Calculated properties

At the DFT-r2SCAN level, In3 Mg3 Pd1 Rh2 (P-62m, no. 189) shows a plasma frequency of 4.80 eV, a rms Fermi velocity of 6.29 ×10⁵ m/s, a resistivity times mean free path of 14.1 ×10⁻¹⁶ Ω m², a lowest plasma frequency of 3.99 eV, a highest plasma frequency of 5.16 eV and a resistivity times mean free path along best axis of 12.8 ×10⁻¹⁶ Ω m².

At the DFT-r2SCAN level, Mg19 Si12 Sr5 (P-62m, no. 189) shows a plasma frequency of 0.69 eV, a rms Fermi velocity of 2.73 ×10⁵ m/s, a resistivity times mean free path of 311 ×10⁻¹⁶ Ω m², a lowest plasma frequency of 0.51 eV, a highest plasma frequency of 0.94 eV and a resistivity times mean free path along best axis of 164 ×10⁻¹⁶ Ω m².

According to DFT-r2SCAN, PtGa5 (I4/mcm) has a plasma frequency of 4.43 eV, a rms Fermi velocity of 10.1 ×10⁵ m/s, a resistivity times mean free path of 26.9 ×10⁻¹⁶ Ω m², a lowest plasma frequency of 2.91 eV, a highest plasma frequency of 6.47 eV and a resistivity times mean free path along best axis of 13.8 ×10⁻¹⁶ Ω m².

According to DFT-r2SCAN, Ag6 La1 Zn6 (Immm, no. 71) has a plasma frequency of 4.85 eV, a rms Fermi velocity of 6.20 ×10⁵ m/s, a resistivity times mean free path of 14.2 ×10⁻¹⁶ Ω m², a lowest plasma frequency of 4.76 eV, a highest plasma frequency of 4.94 eV and a resistivity times mean free path along best axis of 13.8 ×10⁻¹⁶ Ω m².

According to DFT-r2SCAN, LaAg3Sn2 (C2/m) has a plasma frequency of 3.60 eV, a rms Fermi velocity of 6.38 ×10⁵ m/s, a resistivity times mean free path of 25.4 ×10⁻¹⁶ Ω m², a lowest plasma frequency of 2.65 eV, a highest plasma frequency of 4.25 eV and a resistivity times mean free path along best axis of 18.5 ×10⁻¹⁶ Ω m².

According to DFT-r2SCAN, Cu3 La2 Sn6 (Cmcm, no. 63) has a plasma frequency of 2.89 eV, a rms Fermi velocity of 5.16 ×10⁵ m/s, a resistivity times mean free path of 33.1 ×10⁻¹⁶ Ω m², a lowest plasma frequency of 2.13 eV, a highest plasma frequency of 3.36 eV and a resistivity times mean free path along best axis of 25.3 ×10⁻¹⁶ Ω m².

At the DFT-r2SCAN level, Mo5 Ni1 Rh6 (Immm, no. 71) shows a plasma frequency of 3.85 eV, a rms Fermi velocity of 3.49 ×10⁵ m/s, a resistivity times mean free path of 13.1 ×10⁻¹⁶ Ω m², a lowest plasma frequency of 3.07 eV, a highest plasma frequency of 4.56 eV and a resistivity times mean free path along best axis of 9.19 ×10⁻¹⁶ Ω m².

At the DFT-r2SCAN level, BaRh3Si2 (P6/mmm) shows a plasma frequency of 4.24 eV, a rms Fermi velocity of 6.88 ×10⁵ m/s, a resistivity times mean free path of 19.9 ×10⁻¹⁶ Ω m², a lowest plasma frequency of 2.34 eV, a highest plasma frequency of 6.55 eV and a resistivity times mean free path along best axis of 9.02 ×10⁻¹⁶ Ω m².

According to DFT-r2SCAN, Mg1 Pt1 Rh1 Sn1 (I-4m2, no. 119) has a plasma frequency of 6.17 eV, a rms Fermi velocity of 9.52 ×10⁵ m/s, a resistivity times mean free path of 12.9 ×10⁻¹⁶ Ω m², a lowest plasma frequency of 4.65 eV, a highest plasma frequency of 8.43 eV and a resistivity times mean free path along best axis of 7.10 ×10⁻¹⁶ Ω m².

According to DFT-r2SCAN, B4 Gd1 Rh4 (P4_2/nmc, no. 137) has a plasma frequency of 3.54 eV, a rms Fermi velocity of 3.35 ×10⁵ m/s, a resistivity times mean free path of 14.6 ×10⁻¹⁶ Ω m², a lowest plasma frequency of 2.96 eV, a highest plasma frequency of 3.80 eV and a resistivity times mean free path along best axis of 13.1 ×10⁻¹⁶ Ω m².

At the DFT-r2SCAN level, Ag2 Cu1 La8 (C2/m, no. 12) shows a plasma frequency of 2.36 eV, a rms Fermi velocity of 2.71 ×10⁵ m/s, a resistivity times mean free path of 25.6 ×10⁻¹⁶ Ω m², a lowest plasma frequency of 2.15 eV, a highest plasma frequency of 2.65 eV and a resistivity times mean free path along best axis of 21.3 ×10⁻¹⁶ Ω m².

According to DFT-r2SCAN, Cr2 Ga6 Hf3 (Pmmn, no. 59) has a plasma frequency of 1.98 eV, a rms Fermi velocity of 2.25 ×10⁵ m/s, a resistivity times mean free path of 30.5 ×10⁻¹⁶ Ω m², a lowest plasma frequency of 1.85 eV, a highest plasma frequency of 2.10 eV and a resistivity times mean free path along best axis of 25.6 ×10⁻¹⁶ Ω m².

According to DFT-r2SCAN, Ga1 Ge3 La2 Ni4 (P-4m2, no. 115) has a plasma frequency of 4.00 eV, a rms Fermi velocity of 3.86 ×10⁵ m/s, a resistivity times mean free path of 12.8 ×10⁻¹⁶ Ω m², a lowest plasma frequency of 2.94 eV, a highest plasma frequency of 4.44 eV and a resistivity times mean free path along best axis of 10.2 ×10⁻¹⁶ Ω m².

According to DFT-r2SCAN, Ga4 Pt1 Sn2 Sr2 (I4/mmm, no. 139) has a plasma frequency of 4.17 eV, a rms Fermi velocity of 7.19 ×10⁵ m/s, a resistivity times mean free path of 21.7 ×10⁻¹⁶ Ω m², a lowest plasma frequency of 4.11 eV, a highest plasma frequency of 4.28 eV and a resistivity times mean free path along best axis of 20.1 ×10⁻¹⁶ Ω m².

According to DFT-r2SCAN, La3CuGe (C2/m) has a plasma frequency of 1.91 eV, a rms Fermi velocity of 2.37 ×10⁵ m/s, a resistivity times mean free path of 34.2 ×10⁻¹⁶ Ω m², a lowest plasma frequency of 1.59 eV, a highest plasma frequency of 2.39 eV and a resistivity times mean free path along best axis of 23.8 ×10⁻¹⁶ Ω m².

According to DFT-r2SCAN, LaCoCu (P21/c) has a plasma frequency of 2.10 eV, a rms Fermi velocity of 2.13 ×10⁵ m/s, a resistivity times mean free path of 25.8 ×10⁻¹⁶ Ω m², a lowest plasma frequency of 1.97 eV, a highest plasma frequency of 2.17 eV and a resistivity times mean free path along best axis of 24.4 ×10⁻¹⁶ Ω m².

According to DFT-r2SCAN, Fe2 Mn1 Sb1 (Fm-3m, no. 225) has a plasma frequency of 3.56 eV, a rms Fermi velocity of 3.18 ×10⁵ m/s and a resistivity times mean free path of 13.4 ×10⁻¹⁶ Ω m².

At the DFT-r2SCAN level, Heusler ScPd2Al (Fm-3m) shows a plasma frequency of 5.97 eV, a rms Fermi velocity of 6.85 ×10⁵ m/s and a resistivity times mean free path of 9.63 ×10⁻¹⁶ Ω m².

According to r2SCAN+rVV10, Ba1 Cu1 S3 Sr1 (Cmcm, no. 63) has a plasma frequency of 1.40 eV, a rms Fermi velocity of 1.80 ×10⁵ m/s, a resistivity times mean free path of 46.9 ×10⁻¹⁶ Ω m², a lowest plasma frequency of 0.45 eV, a highest plasma frequency of 2.21 eV and a resistivity times mean free path along best axis of 19.4 ×10⁻¹⁶ Ω m².

According to DFT-r2SCAN, Bi1 C2 Nb4 S1 (P-6m2, no. 187) has a plasma frequency of 4.49 eV, a rms Fermi velocity of 4.88 ×10⁵ m/s, a resistivity times mean free path of 13.0 ×10⁻¹⁶ Ω m², a lowest plasma frequency of 3.34 eV, a highest plasma frequency of 4.96 eV and a resistivity times mean free path along best axis of 10.7 ×10⁻¹⁶ Ω m².

According to DFT-r2SCAN, As2 Sc1 Y1 (R-3m, no. 166) has a plasma frequency of 2.21 eV, a rms Fermi velocity of 6.70 ×10⁵ m/s, a resistivity times mean free path of 68.5 ×10⁻¹⁶ Ω m², a lowest plasma frequency of 2.21 eV, a highest plasma frequency of 2.23 eV and a resistivity times mean free path along best axis of 67.5 ×10⁻¹⁶ Ω m².

At the DFT-r2SCAN level, Mn2 Pt3 Sr1 (P6/mmm, no. 191) shows a plasma frequency of 3.68 eV, a rms Fermi velocity of 4.19 ×10⁵ m/s, a resistivity times mean free path of 16.6 ×10⁻¹⁶ Ω m², a lowest plasma frequency of 3.50 eV, a highest plasma frequency of 4.01 eV and a resistivity times mean free path along best axis of 14.7 ×10⁻¹⁶ Ω m².

At the DFT-r2SCAN level, N3 Sn1 Y4 (P6_3/mmc, no. 194) shows a plasma frequency of 3.32 eV, a rms Fermi velocity of 6.90 ×10⁵ m/s, a resistivity times mean free path of 31.4 ×10⁻¹⁶ Ω m², a lowest plasma frequency of 1.48 eV, a highest plasma frequency of 3.93 eV and a resistivity times mean free path along best axis of 22.8 ×10⁻¹⁶ Ω m².

According to DFT-r2SCAN, Ba2 Mn1 Nb1 S6 (Fm-3m, no. 225) has a plasma frequency of 2.55 eV, a rms Fermi velocity of 4.35 ×10⁵ m/s and a resistivity times mean free path of 40.8 ×10⁻¹⁶ Ω m².

According to DFT-r2SCAN, BaSrMg6 (Amm2) has a plasma frequency of 3.32 eV, a rms Fermi velocity of 4.24 ×10⁵ m/s, a resistivity times mean free path of 20.7 ×10⁻¹⁶ Ω m², a lowest plasma frequency of 3.23 eV, a highest plasma frequency of 3.47 eV and a resistivity times mean free path along best axis of 18.9 ×10⁻¹⁶ Ω m².

At the DFT-r2SCAN level, Au2 In1 Ti1 (Fm-3m, no. 225) shows a plasma frequency of 3.84 eV, a rms Fermi velocity of 5.28 ×10⁵ m/s and a resistivity times mean free path of 18.5 ×10⁻¹⁶ Ω m².

At the r2SCAN+rVV10 level, NaVTe2 (C2/m) shows a plasma frequency of 1.52 eV, a rms Fermi velocity of 2.95 ×10⁵ m/s, a resistivity times mean free path of 78.1 ×10⁻¹⁶ Ω m², a lowest plasma frequency of 0.57 eV, a highest plasma frequency of 2.10 eV and a resistivity times mean free path along best axis of 52.0 ×10⁻¹⁶ Ω m².

At the DFT-r2SCAN level, Au1 Ce1 Ge1 (P6_3/mmc, no. 194) shows a plasma frequency of 1.29 eV, a rms Fermi velocity of 2.59 ×10⁵ m/s, a resistivity times mean free path of 104 ×10⁻¹⁶ Ω m², a lowest plasma frequency of 0.84 eV, a highest plasma frequency of 1.46 eV and a resistivity times mean free path along best axis of 91.1 ×10⁻¹⁶ Ω m².

At the r2SCAN+rVV10 level, La8 Sb5 Te1 (I-4, no. 82) shows a plasma frequency of 1.87 eV, a rms Fermi velocity of 2.02 ×10⁵ m/s, a resistivity times mean free path of 29.8 ×10⁻¹⁶ Ω m², a lowest plasma frequency of 1.84 eV, a highest plasma frequency of 1.93 eV and a resistivity times mean free path along best axis of 27.9 ×10⁻¹⁶ Ω m².

At the r2SCAN+rVV10 level, Bi1 Se7 Sn4 (Cm, no. 8) shows a plasma frequency of 1.66 eV, a rms Fermi velocity of 2.68 ×10⁵ m/s, a resistivity times mean free path of 53.3 ×10⁻¹⁶ Ω m², a lowest plasma frequency of 0.78 eV, a highest plasma frequency of 2.04 eV and a resistivity times mean free path along best axis of 36.9 ×10⁻¹⁶ Ω m².

According to DFT-r2SCAN, Ga4 Ir2 La1 Y1 (Amm2, no. 38) has a plasma frequency of 3.65 eV, a rms Fermi velocity of 3.90 ×10⁵ m/s, a resistivity times mean free path of 16.3 ×10⁻¹⁶ Ω m², a lowest plasma frequency of 3.19 eV, a highest plasma frequency of 4.19 eV and a resistivity times mean free path along best axis of 13.4 ×10⁻¹⁶ Ω m².

At the DFT-r2SCAN level, Ca1 Nb1 O6 Sr2 (P2_1/c, no. 14) shows a plasma frequency of 0.58 eV, a rms Fermi velocity of 0.77 ×10⁵ m/s, a resistivity times mean free path of 118 ×10⁻¹⁶ Ω m², a lowest plasma frequency of 0.51 eV, a highest plasma frequency of 0.62 eV and a resistivity times mean free path along best axis of 105 ×10⁻¹⁶ Ω m².